DFT results

formula & space group & system & functional & remark & E$_{form}$ [eV per atom] & expt. \\
\hline
TiMo3Se4Te4 & P3m1 & - & PET-OMat-S (machine-learned potential) & doubtful: it includes the strain energy of another functional's geometry & -0.51 & - \\
cotunnite-type ZrO2 & Pnma & - & GGA-PBE & doubtful: it includes the strain energy of another functional's geometry & -3.34 & ZrO2 (phase not stated): formation enthalpy -1097.5 kJ/mol (298 K) \\
KAuMnS2 & I-4m2 & - & GGA-PBE & not the ground state; doubtful: it includes the strain energy of another functional's geometry & -0.53 & - \\
CoNi$_{3}$Ge$_{2}$Si$_{2}$ & #6 & - & PET-OMat-S (machine-learned potential) & - & -0.38 & - \\
SiO$_{2}$ & #46 & - & LAK & doubtful: it includes the strain energy of another functional's geometry & -3.03 & SiO2 (alpha quartz, P3121): formation enthalpy -910.94 kJ/mol \\
orthorhombic ordered Ba0.5Sr0.5HfO3 & Pmm2, orthorhombic & - & GGA-PBE & doubtful & -3.31 & - \\
Pb$_{2}$ScTaO$_{6}$ & #123 & - & GGA-PBE & - & -2.34 & - \\
Hg$_{2}$TeSe & #69 & - & GGA-PBE & - & 0.08 & - \\
3C-GaP & - & - & rSCAN & - & -0.52 & formation enthalpy -102.5 kJ/mol (cubic, 298 K) \\
Sn4SiSe10 & P-3m1 & - & MACE-MPA-0+D3(BJ) (machine-learned potential) & - & -0.37 & - \\
NbV$_{3}$O$_{8}$ & #12 & - & GGA-PBE & doubtful: it includes the strain energy of another functional's geometry & -2.42 & - \\
BaSrZr$_{2}$O$_{6}$ & #123 & - & RPBE & doubtful: it includes the strain energy of another functional's geometry & -3.07 & - \\
SnSi$_{4}$C$_{3}$Ge$_{2}$ & #156 & - & LDA & doubtful: it includes the strain energy of another functional's geometry & 0.12 & - \\
InGa$_{2}$As$_{2}$Sb & #156 & - & GGA-PBEsol & - & -0.14 & - \\
Rb$_{2}$Mn$_{2}$O$_{3}$F$_{2}$ & #12 & - & PBE+U & - & -2.22 & - \\
Mn$_{3}$Cu$_{3}$O$_{8}$ & #166 & - & PBE+U & - & -1.48 & - \\
ZnSiPAs & #160 & - & PBEsol+D3(BJ) & doubtful: it includes the strain energy of another functional's geometry & -0.01 & - \\
Ga$_{2}$ScInN$_{4}$ & #10 & - & LDA & - & -0.73 & - \\
Ni$_{2}$H & #166 & spins ferromagnetic & GGA-PBE & - & -0.01 & NiH0.5 (alloy): formation enthalpy -2.2 kJ/mol (298 K, calorimetry) \\
TaSe2 & R-3m & - & vdW-DF2 & - & -0.72 & - \\
Ga$_{5}$P$_{2}$As$_{2}$Sb & #8 & - & PET-OMAD-S+D3(BJ) (machine-learned potential) & - & -0.25 & - \\
β-MoSi$_{2}$ & #180 & - & MACE-MPA-0 (machine-learned potential) & - & -0.48 & MoSi2 (phase not stated): formation enthalpy -31.4 kcal/mol (298 K, listed as formation energy) \\
Mg$_{2}$HfTiO$_{6}$ & #107 & - & RPBE & doubtful: it includes the strain energy of another functional's geometry & -2.70 & - \\
Sr$_{2}$MnOF$_{6}$ & #9 & - & PBE+U & - & -3.43 & - \\
GeSi9 & Imm2 & - & GGA-PBEsol & - & 0.00 & - \\
Ti3NiSi8 & Pm-3m & - & GGA-PBEsol & - & -0.18 & - \\
Ir$_{2}$PdNiSi$_{4}$ & #6 & - & MACE-MPA-0 (machine-learned potential) & - & -0.59 & - \\
MoSn$_{2}$Se$_{6}$ & #148 & - & LDA & - & -0.37 & - \\
GaLuO$_{3}$ & #146 & - & MACE-MPA-0 (machine-learned potential) & - & -2.78 & - \\
HfZr$_{7}$N$_{8}$ & #139 & - & PET-OMat-S (machine-learned potential) & - & -1.82 & - \\
RuZr$_{3}$Ni$_{2}$Si$_{3}$ & #156 & - & SevenNet-0 (machine-learned potential) & - & -0.51 & - \\
Hf$_{3}$Si$_{3}$N$_{8}$ & #174 & - & LDA & - & -1.47 & - \\